At the r2SCAN ΔSCF on r2SCAN+rVV10 geometries level, an O atom (bonded to H and O; donating an H bond to N) of intact adsorbed H2O2 on clean β-Si3N4(0001) surface (surface coverage 0.67 nm⁻²) (remark: not checked against measurements; the surface is metastable, as it has a lower form; at best metastable, as a reacted form is lower) shows an initial-state part of the O 1s shift (relative to O bonded to H and O in gaseous H2O2) of 0.89 eV.
At the r2SCAN ΔSCF on r2SCAN+rVV10 geometries level, a surface O atom (bonded to H and 2 La, and to Hf of the adsorbate; donating an H bond to O; 0.1 Å above the adsorbate-free surface's top heavy atom) beside the adsorbed product of the step O-H* + Hf(NEtMe)4 → O-Hf(NEtMe)3* + HNEtMe on hexagonal La2O3(0001) hydroxylated to 10.0 OH groups/nm² (surface coverage 0.83 nm⁻²) (remark: its lab check passed, but had no case like this; one of several forms of this termination; the surface is metastable, as it has a lower form; the substrate's O line converged slowly; the product may have lower forms) shows an initial-state part of the O 1s shift (relative to the substrate's own line) of 1.42 eV.